With PBEsol+DMFT, we obtain for Fe₂AlGaGe₂ (P4mm) a maximum long-time d-shell magnetic moment in the paramagnetic phase of 0.263 μB, a max. instantaneous d moment of 1.679 μB and a m*/m_band of 1.353.
With PBEsol+DMFT, we obtain for Cu3In2FeS6 (C2) (remark: not the ground state) a maximum long-time d-shell magnetic moment in the paramagnetic phase of 3.115 μB and a max. instantaneous d moment of 3.233 μB.